DFT results

Calculations on MoOBr2(ads) → MoOBr(ads) + Br(ads) on Si-terminated tetragonal MoSi2(112) with harmonic transition-state theory on RPBE//rev-vdW-DF2 (remark: no saddle, as the path falls straight to the products) yield a log10 kf(200 °C) in s⁻¹ of 13.0, a log10 kf(300 °C) in s⁻¹ of 13.1, a log10 kf(400 °C) in s⁻¹ of 13.1 and a log10(k_rev/s⁻¹) at 300 °C, per site at unit coverages of 4.7.
Calculations on the reaction Mo(CH2CHCH2)Cp(CO)2* + H* → MoCp(CO)2* + CH3CHCH2* on Mo(321) with harmonic transition-state theory on optB88-vdW//rev-vdW-DF2 (remark: the same calculation in rev-vdW-DF2 missed its lab check on barriers; the saddle is only one stage's, and another may be higher; a lower path, on which other bonds change too, may exist; the barrier may be far too high, as the path may not begin at the reactant's lowest pose; DFT didn't follow the whole path) yield a log10 of the forward rate constant in s⁻¹ at 200 °C, per site at unit coverages of -7.3, a log10 of the forward rate constant in s⁻¹ at 300 °C, per site at unit coverages of -3.6, a log10 of the forward rate constant in s⁻¹ at 400 °C, per site at unit coverages of -1.0 and a log10(k_rev/s⁻¹) at 300 °C, per site at unit coverages of -7.1.
Calculations on *CH3CH → *CH2CH + *H on C54-TiSi2(111) (Si-terminated) with harmonic transition-state theory on RPBE//rev-vdW-DF2 yield a log10 kf(200 °C) in s⁻¹ of 6.3, a log10 kf(300 °C) in s⁻¹ of 7.5, a log10 kf(400 °C) in s⁻¹ of 8.3 and a log10(k_rev/s⁻¹) at 300 °C, per site at unit coverages of 8.3.
Calculations on the Rh(CH2CHCHCH2)* + O* → Rh(CH2CHCHCH)* + OH* step on the (111) surface of Rh with harmonic transition-state theory on RPBE//rev-vdW-DF2 yield a log10 of the forward rate constant in s⁻¹ at 200 °C, per site at unit coverages of -0.2, a log10 of the forward rate constant in s⁻¹ at 300 °C, per site at unit coverages of 2.1, a log10 of the forward rate constant in s⁻¹ at 400 °C, per site at unit coverages of 3.8 and a log10(k_rev/s⁻¹) at 300 °C, per site at unit coverages of 5.6.